Computed values

RhCo3 (space group No. 187), on the lattice of FeCo3 by PBEsol+DMFT => largest long-lived d-shell local moment in the paramagnetic state 0.655 μ_B, highest instantaneous on-site magnetic moment of the d electrons 1.591 μ_B, quasiparticle mass enhancement 1.870
V3CoGaTe8 (space group No. 160) by PBEsol+DMFT (remark: doubtful: the cell's symmetry or starting geometry may have kept it from a lower structure) => largest long-lived d-shell local moment in the paramagnetic state 1.365 μ_B, highest instantaneous on-site magnetic moment of the d electrons 2.263 μ_B, quasiparticle mass enhancement 2.781
Zr2NiBiP (space group No. 194) by PBEsol+DMFT => largest long-lived d-shell local moment in the paramagnetic state 0.048 μ_B, highest instantaneous on-site magnetic moment of the d electrons 0.996 μ_B, quasiparticle mass enhancement 1.038
iron digermanide (FeGe2) (space group No. 140), +1% uniaxial strain along [100] by PBEsol+DMFT => largest long-lived d-shell local moment in the paramagnetic state 0.947 μ_B, highest instantaneous on-site magnetic moment of the d electrons 1.908 μ_B, quasiparticle mass enhancement 2.660
TiCo7 (space group No. 187) by PBEsol+DMFT => largest long-lived d-shell local moment in the paramagnetic state 0.499 μ_B, highest instantaneous on-site magnetic moment of the d electrons 1.618 μ_B, quasiparticle mass enhancement 1.731
AgFe2SbTe4 (space group No. 40) by PBEsol+DMFT (remark: not the ground state) => largest long-lived d-shell local moment in the paramagnetic state 2.878 μ_B, highest instantaneous on-site magnetic moment of the d electrons 2.982 μ_B
FeCoPt2Ni2 (space group P-6m2), at 6 GPa by PBEsol+DMFT => largest long-lived d-shell local moment in the paramagnetic state 2.596 μ_B, highest instantaneous on-site magnetic moment of the d electrons 2.804 μ_B
MnIrCoSn (space group No. 216) by PBEsol+DMFT => largest long-lived d-shell local moment in the paramagnetic state 3.773 μ_B, highest instantaneous on-site magnetic moment of the d electrons 3.897 μ_B
Sc2FeAlC (space group P4/mmm), at 9 GPa by PBEsol+DMFT => largest long-lived d-shell local moment in the paramagnetic state 0.327 μ_B, highest instantaneous on-site magnetic moment of the d electrons 1.784 μ_B, quasiparticle mass enhancement 1.300
L10 NiFe, +6.75% shear strain between [001] and [110] by PBEsol+DMFT => largest long-lived d-shell local moment in the paramagnetic state 2.074 μ_B, highest instantaneous on-site magnetic moment of the d electrons 2.497 μ_B
CsCr5Se8 (space group No. 12) by PBEsol+DMFT => largest long-lived d-shell local moment in the paramagnetic state 3.213 μ_B, highest instantaneous on-site magnetic moment of the d electrons 3.422 μ_B
Ta5MoSi2 (space group No. 115) by PBEsol+DMFT => largest long-lived d-shell local moment in the paramagnetic state 0.116 μ_B, highest instantaneous on-site magnetic moment of the d electrons 1.731 μ_B, quasiparticle mass enhancement 1.017
HfPdFeGa (space group No. 119), +2.4% shear strain between [001] and [110] by PBEsol+DMFT => largest long-lived d-shell local moment in the paramagnetic state 0.976 μ_B, highest instantaneous on-site magnetic moment of the d electrons 1.890 μ_B, quasiparticle mass enhancement 2.443
Y3Rh2PdIn3 (space group No. 189) by PBEsol+DMFT => largest long-lived d-shell local moment in the paramagnetic state 0.034 μ_B, highest instantaneous on-site magnetic moment of the d electrons 1.167 μ_B, quasiparticle mass enhancement 1.023
MgMn2Zn3S2Se4 (space group No. 8), on the lattice of MgZn3Cd2S2Se4 by PBEsol+DMFT => largest long-lived d-shell local moment in the paramagnetic state 4.826 μ_B, highest instantaneous on-site magnetic moment of the d electrons 4.844 μ_B
LaCo3CuC (space group No. 191) by PBEsol+DMFT => largest long-lived d-shell local moment in the paramagnetic state 0.225 μ_B, highest instantaneous on-site magnetic moment of the d electrons 1.442 μ_B, quasiparticle mass enhancement 1.459